Formula & System & Functional & Remark & Log10 of the rate of crossing the barrier in s⁻¹ (from the gas at 1 Torr, per free site, 100 °C) & Log10 of the rate of crossing the barrier in s⁻¹ (from the gas at 1 Torr, per free site, 200 °C) & Log10 of the rate of crossing the barrier in s⁻¹ (from the gas at 1 Torr, per free site, 300 °C) & Log10 of the rate of crossing the barrier in s⁻¹ (from the gas at 1 Torr, per free site, 400 °C) & Log10 of the rate constant of crossing the barrier in s⁻¹ (from the adsorbed state, 100 °C) & Log10 of the rate constant of crossing the barrier in s⁻¹ (from the adsorbed state, 200 °C) \\
\hline
amorphous SiO2 with 4.1 OH per nm² & reaction (O)2Si(OEt)2* + H2O → (O)2Si(OH)(OEt)* + EtOH (co-reactant's ligand exchange; following O-H* + Si(OEt)4 → O-Si(OEt)3* + EtOH and then O-H* + O-Si(OEt)3* → (O)2Si(OEt)2* + EtOH; the grafted Si is bonded to two O of the surface), 1.45 nm² cell & transition-state theory on HSE06-D3(BJ)//r2SCAN+rVV10 with a ωB97M-V cluster correction & r2SCAN+rVV10 missed its lab check on barriers; one patch of a glass that a learned potential made & -10.9 & -8.5 & -7.0 & -5.8 & -6.5 & -3.0 \\